Simulation summary

## RuF5* dissociation to RuF4* + F* on O/Ru(0001) with 9.8 O atoms/nm², surface cell area 1.02 nm²
harmonic transition-state theory on optB88-vdW//rev-vdW-DF2 results
remark: the same calculation in rev-vdW-DF2 missed its lab check on clean surfaces' barriers; may be too fast, as any rise to the separated fragments isn't counted
log10 of the rate constant of the forward reaction in s⁻¹ at 200 °C: 1.8
log10 of the rate constant of the forward reaction in s⁻¹ at 300 °C: 3.6
log10 of the rate constant of the forward reaction in s⁻¹ at 400 °C: 4.9
base-10 logarithm of the reaction probability per incident gas molecule at 300 °C, if not blocked by the layer: 0.0

## ZrO2 in the tetragonal P42/nmc phase with Se at an anion-site fraction of 1.56%, fully relaxed Zr32O63Se supercell
DFT-LDA results
remark: the same calculation in r2SCAN+rVV10 missed its lab check
total energy difference with respect to the polar Pca2_1 polymorph: 34.6 meV per formula unit